Compound	Symmetry	Case	Functional	Remark	Result
5-atom Co cluster on clean beta-phase Si₃N₄(0001)	-	lowest-energy structure found, unreacted with the surface	r2SCAN+rVV10	this method missed its lab check; the surface is metastable, as it has a lower form; the reference is hcp Co, though this method puts fcc lower	energy per atom relative to the bulk metal 0.45 eV
Rh₃HfB	Pm3̄m	r2SCAN-relaxed structure	LAK	its Fermi surface is small, so slight doping could change this greatly; it has a gap, or nearly one, in some functional, so may be no metal	ballistic conductance per unit area across the (001) plane 0.00994 ×10¹⁵ S/m²; ballistic conductance per unit area across the (110) plane 0.0102 ×10¹⁵ S/m²; ballistic conductance per unit area across the (111) plane 0.0102 ×10¹⁵ S/m²
Co single atom on a free-standing 1H-MoSe₂ monolayer with a single O-for-Se substitution in the top Se layer	-	deposited from above, final relaxed position, 81 atoms in the periodic sheet	r2SCAN+rVV10	-	HOMO energy referenced to vacuum at the atom-bearing face -4.32 eV; bottom empty electronic level, measured from the vacuum level on the side where the atom sits -4.05 eV
ruthenium	P6₃/mmc	substitutional Al impurity (Al_Ru)	PBEsol on r2SCAN geometries	not checked against measurements	dissolution energy of Al, referenced to bulk Al -0.63 eV
4H-SiC	P63mc	interstitial Ni, 4H polytype, charge +2, spin 1, about C3v symmetry, nucleus: C with 4 Si at 1.91 to 1.95 Å and 1 Ni at 2.26 Å, 2.26 Å from the atom with the most spin, mean of 3 alike	PBEsol on HSE06 geometries	-	¹³C isotropic hyperfine parameter a_iso 17.8 MHz; dipolar part of the ¹³C hyperfine interaction, (A∥ − A_iso)/2 5.61 MHz; N↑ − N↓ in the atom's Voronoi cell 0.097 electrons
bare a-InGaZnO₄	-	surface Zn atom (bonded to 4 O; 1.6 Å below the adsorbate-free surface's top heavy atom) beside intact adsorbed SiH(NMe2)3, surface coverage 0.86 nm⁻²	HSE06 ΔSCF on r2SCAN+rVV10 geometries	its lab check passed, but had no case like this; one small patch, and a learned potential made the glass; its calibration, in a metal, may not carry over; at best metastable, as a reacted form is lower; a bond of the surface opens	Zn 2p3/2 BE (vs. E_vac of the adsorbate-free surface, one-point calibration to experiment) 1027.44 eV
H-containing amorphous SiOCN (11 at.% H, simulated as Si₄₀O₄₀N₁₈C₁₀H₁₄)	-	one HCl molecule, bottleneck of one cell, ring = 7 Si + 2 N + 5 O, d(bottleneck center–nearest atom) = 1.75 Å in the unperturbed host, guest–host d_min = 1.84 Å for H···O	r2SCAN+rVV10	the glass is a bond-switching model; for the intact gas, which may also react with the glass	length of the jump through the saddle point 7.0 Å; maximum displacement of any glass atom between the initial and final states of the hop 0.3 Å; single-jump Ea from the less stable side (coarser settings) 3.09 eV; migration energy Em for that individual jump from its deeper side, computed with coarser settings 3.15 eV
polar orthorhombic (Pca21) Hf0.5Zr0.5O2 with B on 6.25% of the cation sites and compensating vacancies on 1.56% of the O sites	-	stress-free, one quasi-random Hf15Zr15B2O63 cell, single domain, axis 1 the long one and 3 along the polarization as counted from fluorite	r2SCAN+rVV10	not checked against measurements	piezoelectric modulus e33 -1.21 C/m²; piezoelectric modulus e31 -0.97 C/m²; piezoelectric modulus e32 -1.15 C/m²; piezoelectric modulus e15 -0.05 C/m²; piezoelectric modulus e24 0.60 C/m²